Calculated properties

With RPBE-D3//r²SCAN+rVV10, we obtain for SiMe3(NMe2) adsorbed on α-quartz SiO2(10-10) with 7.6 vicinal silanols per nm² (undissociated, 0.76 molecules/nm²) (remark: the same calculation in r2SCAN+rVV10 missed its lab check; at best metastable, as a reacted form is lower in r2SCAN+rVV10) an E_ads (negative for stable adsorption) of -0.87 eV. Calculations on Re on Al's site in alpha-Al2O3 (R-3c) (net spin 1 μB at charge +3 and 2 μB at charge +2) with r²SCAN (remark: this method missed its lab check) yield an E(3+/2+) - E_VBM of 0.59 eV and an E_CBM - E(3+/2+) of 6.56 eV. Calculations on a Ga atom (bonded to 5 O; 3.34 Å from the defect) at an O vacancy holding one H (charge +1; as H on metal; the missing O was bonded to 2 Ga and 1 Zn; nearest metals Ga at 1.6 Å, Ga at 2.0 Å, Zn at 2.5 Å, Zn at 3.1 Å and Zn at 3.3 Å) in amorphous Ga-Zn oxide (Ga:Zn = 1:1) with LAK on r²SCAN geometries (remark: such values missed their lab check; a learned potential made the glass) yield a C_Q(⁷¹Ga) of -22.5 MHz. Calculations on migration of the Cu interstitial in hexagonal Pd2Si (palladium silicide) (P-62m, #189) with RPBE on r²SCAN geometries (remark: not checked against measurements; the whole cell distorts, so it may depend on the cell's size; a lower path may be missing) yield an activation energy for migration within the (001) plane of 1.64 eV, an activation energy for migration in three dimensions of 2.83 eV and a highest saddle-point energy along the Cu diffusion path relative to bulk Cu of 1.91 eV. Calculations on Al(N(CH3)2)3 adsorbed on Al/Ni-terminated NiAl(110) precovered with 2.4 Me-amd per nm² (1.64 nm² cell, Me-amd: N,N'-dimethylacetamidinate) with optB88-vdW//rev-vdW-DF2 (remark: the same calculation in rev-vdW-DF2 missed its lab check on clean surfaces) yield an adsorption energy (negative values indicate binding) of -1.54 eV and an adsorption energy penalty vs. the clean surface (positive = weaker binding) of 1.15 eV. Calculations on a Ga atom (neighbours O at 1.83, 1.83 and 1.91 Å; nearest metal In at 2.97 Å; 1.81 Å from the defect) with the most spin in its sphere at an O vacancy with one H 3.2 Å away (charge 0; as H on metal; the missing O was bonded to 2 Ga and 1 Zn; the metals nearest to the vacant site are Ga at 1.8 Å, In at 1.9 Å, Zn at 1.9 Å, Ga at 3.2 Å and Ga at 3.3 Å) in amorphous In-Ga-Zn-O (In:Ga:Zn = 2:1:1) with r²SCAN (remark: a learned potential made the glass; this form is never the stable one in HSE06) yield an integrated s spin density within the atom's PAW sphere of 0.086 electrons, a p-projected spin density integrated over the atomic PAW sphere of 0.099 electrons and an atomic d spin population ρ_d within the PAW radius of 0.007 electrons. With r²SCAN-D4//ωB97X-D3(BJ), we obtain for the gas-phase dissociation IrCp(vtms) → Ir(vtms) + Cp (vtms: vinyltrimethylsilane) (remark: not checked against measurements) an energy required to break the bond at T = 0 K of 4.15 eV. Calculations on Se on S's site next to interstitial H in 2H-MoS2 (P63/mmc) (2H polytype, at the measured lattice, charge 0, C1 symmetry) with r²SCAN yield a H–S bond length at the defect of 1.398 Å and a total magnetic moment (spin contribution) of 1 μ_B. With HISS, we obtain for an O vacancy near the (1-100)-oriented 4H-SiC/SiO2 interface (0.4 Å into the amorphous SiO2 from interface 1, at a site bonded to 2 Si, Fermi level at the VBM of 4H-SiC, against O2 molecules) (remark: one site in one model; not checked against measurements) a formation energy, charge state +2 of 4.31 eV, a formation energy, charge state +1 of 5.29 eV and a formation energy, charge state 0 of 5.71 eV. Calculations on an O atom (bonded to 1 In and 2 Ga at 1.84 to 2.12 Å) in amorphous In-Ga-O with In:Ga = 1:5 (non-defective cell, melt-quench realization 7) with r²SCAN (remark: such values missed their lab check; a learned potential made the glass) yield a C_Q(¹⁷O) of 3.57 MHz and a quadrupole asymmetry parameter η of 0.31. Calculations on the rupture of the Si–N bond of Si(NH2)2(OH)-NH2 (a molecular model of silicon nitride) by the HF2⁻ anion together with the NH4⁺ cation in water (associative route in 1 M pre-associated etchant with 3 extra explicit solvent waters) with ωB97M-V/C-PCM//B3LYP-D4 (remark: this method missed its lab check; ωB97M-V's Si-N barriers are far below those from measured etch rates) yield an activation free energy at 25 °C (largest rise from the reactants or any earlier minimum, on or off the pathway) of 26.9 kJ mol⁻¹ and a log10 of the Eyring rate constant per bond (s⁻¹) at 25 °C and 1 M preassociated etchant of 8.1. With PBEsol, we obtain for Hf0.5Zr0.5O2 (orthorhombic, Pca21, polar) with 6.25% of the anions replaced by Se (zero external stress, one Hf16Zr16O60Se4 SQS supercell, one domain, index 1 for the long axis and 3 for the polar axis, pointing along P relative to fluorite) (remark: not checked against measurements) a piezoelectric strain constant d33 of 1.7 pm/V, a piezoelectric strain constant d31 of 2.0 pm/V, a piezoelectric strain constant d32 of -11.4 pm/V, a piezoelectric strain constant d15 of -3.9 pm/V, a piezoelectric strain constant d24 of 14.4 pm/V and an effective piezoelectric coefficient d33,f of a clamped film along c of -2.55 pm/V. Calculations on an ordered monolayer of the thiol C11H25NS (R-SH → RS* + H*, R = 11-aminoundecyl, H* on a surface anion) on bare rutile TiO2(110) (3.49 molecules per nm², 2 per cell) with BEEF-vdW on rev-vdW-DF2 geometries (remark: not checked against measurements; sensitive to the slab's thickness; protons moved, so the layer isn't quite the equation's product) yield an energy change per molecule on reaction of the gas with the uncoated surface (negative if energy is released) of -1.03 eV. With B3LYP-D4/C-PCM, we obtain for the fifth transition state in the aqueous cleavage of the Si-O bond of SiF3-OSiH3 (a cluster model of SiO2) by F⁻ (6 further explicit waters, etchant at 1 mol/L, associative path; at this point: Si-O breaks) a distance between the central Si and the leaving O of 2.642 Å and an imaginary frequency (absolute value) of 50 cm-1. With RPBE on rescaled rev-vdW-DF2 geometries, we obtain for substitutional S at the Ni site 3.3 Å below the Ni/Si-terminated NiSi(010) surface (crystal axes b, a, c in order of increasing length) (remark: the same calculation in rev-vdW-DF2 missed its lab check on pure metals) a substitutional defect formation energy E_f (μ_S from gas-phase H2S minus H2, μ_Ni from the ferromagnetic elemental solid) of 3.40 eV and a segregation energy relative to the equivalent site 5.0 Å below the surface (negative if this site is favored) of -0.22 eV. Calculations on a substitutional C impurity at the O site neighboring a substitutional F impurity at the O site (C_O–F_O) in HfZrO4 (HZO) (Pc, #7) (polar orthorhombic phase, Hf, Zr alternating by (001) plane, charge 0, spin 1/2, O site (1 Hf, 2 Zr, mean 2.11 Å) plus O site (2 Hf, 2 Zr, mean 2.19 Å), approx. C1 symmetry) with PBEsol on HSE06 geometries (remark: this charge is never the stable one) yield a total carbon spin population of 0.61 electrons, a total fluorine spin population of 0.00 electrons, a total hafnium spin population of 0.05 electrons, a total oxygen spin population of 0.24 electrons and a total zirconium spin population of 0.09 electrons. With B3LYP-D4/C-PCM, we obtain for the TS2 structure on the In–P cleavage pathway of In(OH)2(H2O)-PH2 (a molecular model of InP) reacting with HF in water (1 further explicit water, etchant at 1 mol/L, a path on which the metal first binds the new group; at this point: In-F forms) a distance between the central In and the leaving P of 2.568 Å, an imaginary frequency (absolute value) of 91 cm-1, an In-F distance (forming bond) of 2.689 Å and an attack angle relative to the bond to the leaving group of 66 deg. Calculations on a freestanding 0.38 nm (111) film of cubic TaN (tantalum nitride) (Fm-3m, #225) (3-atomic-layer slab, Ta termination on both surfaces, 300 K, current ∥ [1-21]) with PBEsol on rescaled r²SCAN geometries (remark: not checked against measurements) yield a width-normalized ballistic conductance of 5.36 G₀/nm, a ballistic conductance per unit cross-sectional area of 1.10 ×10¹⁵ S/m², a ballistic G/A as a fraction of the bulk value of 0.654 and a conductivity normalised by its bulk value at the same constant τ of 0.410. With PBEsol on rescaled r²SCAN geometries, we obtain for a freestanding 4.28 nm (010) film of orthorhombic TiSi2 (titanium disilicide) (Cmcm, #63) (31 atomic planes, both surfaces ending in Si 1.99 Å above the adjacent Ti plane as cut) a density of states at the Fermi level of 0.341 states/(eV atom). Calculations on a Zn atom (bonded to 4 O; 3.66 Å from the defect) at an O vacancy with one H 4.0 Å away (charge -1; as H on metal; the missing O was bonded to 1 In, 1 Ga and 1 Zn; the metals nearest to the vacant site are Ga at 1.4 Å, In at 1.7 Å, Zn at 2.2 Å, Zn at 3.3 Å and In at 3.5 Å) in amorphous InGaZnO4 with LAK on r²SCAN geometries (remark: such values missed their lab check; a learned potential made the glass; metals trap two of the electrons, and in HSE06 such forms are almost never as stable as charge +1) yield a QCC C_Q for Zn-67 of -23.2 MHz. Calculations on Re adatom on a free-standing 1T-ZrS2 monolayer with a nearest-neighbour S divacancy across the layer, one vacancy in the top and one in the bottom face with HSE06+rVV10 on r²SCAN+rVV10 geometries (remark: not checked against measurements; the empty opening is metastable) yield a barrier to cross the sheet from its landing position of 1.48 eV. With r²SCAN, we obtain for F-doped amorphous Ga-Zn-O (one F_O, Ga:Zn = 1:2) (at an O site with original bond lengths of 1.83 and 1.85 Å (Ga–O) and 1.99 Å (Zn–O)) (remark: a learned potential made the glass; not checked against measurements; one site in one model; includes a lasting rearrangement of the glass) a Fermi level, counted upwards from the conduction band minimum, at which the ion takes two electrons and parts into a neutral O vacancy and a distant ion (charge +1) of 0.58 eV. Calculations on a Si dangling bond (backed by three Si, a centre of the Pb family) near the interface of SiO2 on Si0.75Ge0.25(110) strained to Si (0.7 Å into the Si0.75Ge0.25 from interface 2, total charge 0, reaction: Si-H + H′2 → Si-H′ + HH′) with r²SCAN + harmonic transition-state theory (remark: one path at one site in one model; only H's modes are counted; no tunnelling; the same calculation in HSE06 missed its lab check) yield a deuterium kinetic isotope effect (k_H/k_D) on the forward rate constant at 125 °C of 2.7, a deuterium kinetic isotope effect (k_H/k_D) on the forward rate constant at 400 °C of 2.3, a kinetic isotope effect on the reverse rate constant, k_H/k_D, at 125 °C of 2.7 and a kinetic isotope effect on the reverse rate constant, k_H/k_D, at 400 °C of 2.3. Calculations on a Cd substitutional (Cd_Ge) in Ge (germanium) (at the measured lattice, charge 0, spin 1, about C3v symmetry, nucleus: Ge with 4 Ge at 2.45 to 2.46 Å, 3.94 Å from the atom with the most spin, mean of 6 alike) with PBEsol on HSE06 geometries (remark: probably depends on the cell's size; sensitive to the k-mesh; the isotropic part lacks core polarization) yield an isotropic hyperfine coupling A_iso of the ⁷³Ge nucleus of -1.39 MHz and an anisotropic ⁷³Ge hyperfine coupling constant b (A∥ = a + 2b) of -0.81 MHz. Calculations on Mn on Ga's site next to Sn on Ga's site in wurtzite GaN (P63mc) (charge 0, spin 5/2, about C1 symmetry, nucleus: Ga with 4 N at 1.91 to 1.96 Å, 3.19 Å from the atom with the most spin) with r²SCAN on HSE06 geometries (remark: the isotropic part lacks core polarization; in a test radical the isotropic part was over 25% off the all-electron value) yield an A_iso(⁶⁹Ga) of 10.5 MHz and a ⁶⁹Ga anisotropic hyperfine parameter b (A∥ = a + 2b) of 0.61 MHz. Calculations on the Hf-O cleavage reaction in the wet etch of Hf silicate by aqueous HF2⁻ (model cluster HfF3-OSi(OH)3) (explicit solvation by 3 further H2O, 1 mol dm⁻³ etchant, mechanism in which the metal first coordinates the new ligand) with PBE0-D3(BJ)/SMD//B3LYP-D4 (remark: this method missed its lab check; in ωB97M-V/SMD it lies below a neighboring minimum, so is no barrier from that side; includes the metal's uptake of water; the metal may hold too few waters; forms with a further bridge, which can be much lower, were left out) yield a Gibbs energy ΔG of transition state 3 (hydrogen transfer step) with respect to infinitely separated reactants at 25 °C of -127.0 kJ mol⁻¹. With HSE06, we obtain for Al on Hf's site next to W on Hf's site in monoclinic HfO2 (P21/c) (charge -2, spin 3/2, about C1 symmetry, nucleus: Hf with 7 O at 2.03 to 2.27 Å, 3.12 Å from the atom with the most spin) (remark: hardly checked against measurements for such a metal; the isotropic part lacks core polarization) a principal component of A(¹⁷⁷Hf) with the smallest absolute value of 6.35 MHz, a hafnium-177 hyperfine interaction tensor eigenvalue with the middle absolute value of 6.54 MHz and a principal component of A(¹⁷⁷Hf) with the largest absolute value of 6.91 MHz. With ωB97M-V/SMD//B3LYP-D4, we obtain for the second transition state in the aqueous cleavage of the Si-O bond of Si(CH2CH2CF3)(CH3)2-OSiH3 (a cluster model of a silylated oxide or low-k film) by acid hydrolysis with H3O⁺ (3 further explicit waters, etchant at 1 mol/L, associative path; at this point: Si-O breaks) a Si–O(leaving group) Wiberg bond index of 0.18, a partial charge on the central Si from IAO population analysis of 1.52 e and a partial charge on the leaving oxygen from intrinsic atomic orbital analysis of -0.88 e. Calculations on a substitutional B impurity at the Ga site neighboring a substitutional Sn impurity at the Ga site (B_Ga–Sn_Ga) in GaAs (gallium arsenide) (charge +1, Cs symmetry, local vibrational mode: the 2nd highest of 3) with PBEsol at r²SCAN's lattice yield a vibrational wavenumber in the harmonic approximation using a cell with 64 sites and a single k point of 513 cm-1. With rev-vdW-DF2, we obtain for an ordered monolayer of the phosphonic acid C11H26NO3P (R-PO(OH)2 → RPO3H* + ½ H2, R = 11-aminoundecyl) on clean Ir(111) (5.24 molecules per square nanometre, with 1 in the computational cell) (remark: this kind of calculation missed its lab check) a film thickness from the topmost atom of the uncoated substrate to the topmost atom of the monolayer, ignoring hydrogen of 16.4 Å. With r²SCAN+rVV10, we obtain for Ta(NMe2)5 adsorbed on hydroxylated hexagonal La2O3(0001), with 10.0 OH per nm² (undissociated, 0.83 molecules/nm²) (remark: not checked against measurements; one of several forms of this termination; the surface is metastable, as it has a lower form; a bond of the surface opens) an E_ads (negative for stable adsorption) of -1.39 eV. Calculations on vacancy-mediated Ag diffusion in tetragonal IrO2 (iridium oxide) (P42/mnm, #136) (Ir-site substitutional–vacancy pair, vacancy also on the Ir site) with RPBE on r²SCAN geometries (remark: the same calculation in r2SCAN missed its lab check; a structure wasn't relaxed in its final electronic state) yield an activation energy for diffusion with a frozen-in vacancy concentration of 3.93 eV.